Computed values

CH2OH on Mo(110) at an initial Cp coverage of 2.3 nm⁻², A = 1.75 nm²; rev-vdW-DF2 (remark: this method missed its lab check on clean surfaces); E_f [CH4(g)/H2O(g)/H2(g) reference]: 0.63 eV